Within r²SCAN molecular dynamics, the Si recoil in silicon carbide (P6_3mc) (polytype 4H, PKA site: one of the inequivalent sites, coordination: 4 C, cell: 192 atoms, 0 K, recoil angle: ~3° to [10-10] and 17° to a bonded neighbor's direction, impact parameter: 0.5 Å to C at 1.8 Å along the recoil axis, recoil energy: 24.8 eV, one trajectory) is found to have a number of C lattice sites left unoccupied of 0.00, a number of Si lattice sites left unoccupied of 0.00, a final count of defect atoms (interstitials + shifted atoms + antisites) of 1, a number of replacement atoms (excluding antisites) of 1 and a final PKA displacement of 0.2 angstrom.